Task: estimate the rev-vdW-DF2 result for MoReSe4 [P-6m2] (at 6 GPa).
Answer: volume per atom 18.4 Å³ per atom

Task: estimate the PBEsol result for trigonal Nb$_{2}$HfN$_{3}$ [P$\bar{3}$m1, trigonal].
Answer: ΔH$_{f}$ -1.43 eV/atom

Task: estimate the PBE result for Pb2TiNbO6 [P4/mmm].
Answer: volume per atom 13.0 Å³ per atom

Task: estimate the PET-OMAD-S (machine-learned potential) result for monoclinic Nb$_{3}$Zr$_{3}$CN$_{5}$ [Cm, monoclinic].
Answer: incompressibility 255 GPa